Calculated properties

Crystal, Space group, Case, Theory, Remark, Energy of substitution [eV]
monoclinic Ca3V2O8, C2/m, "Sn on the Ca site (Sn_Ca) (site 2 of 2), 1 out of 12", DFT-r2SCAN, -, 5.02
L21 HfAu2In, -, "Mg on the In site (MgIn), 1 out of 8", DFT-r2SCAN, doubtful, -1.05
rock-salt HfC, Fm-3m, "Bi on the Hf site (BiHf), 1 out of 16", DFT-HSE06, -, 8.47
tetragonal Ba2Ti5O9, P4/mmm, "La on the Ba site (LaBa), 1 out of 4", MS0, doubtful: it includes the strain energy of another functional's geometry, -0.78